Ti<sub>2</sub>ZrPb<sub>3</sub>O<sub>9</sub> (#8), +1% biaxial strain in the (001) plane, other dimensions held / WC / reciprocal of the direction-averaged inverse hole effective mass 0.563 m_0